compound; space group; case; functional; mean distance to the nearest neighbour [Å]; height between the outermost atoms [Å]; mean spacing of the layers [Å]
α-tin(II) selenide; Pnma, orthorhombic; sheet, layer count 4; rev-vdW-DF2; 2.762; 20.41; 5.828